First-principles data

Q: What does r2SCAN give for Y3Pd2Sn4 (space group C2/m, No. 12)?
A: The ρλ product along the least favorable axis is 28.8 ×10⁻¹⁶ Ω m².

Q: What does r2SCAN give for Sc2Pt5Au (space group Pbam, No. 55)?
A: The ρλ product along the least favorable axis is 30.5 ×10⁻¹⁶ Ω m².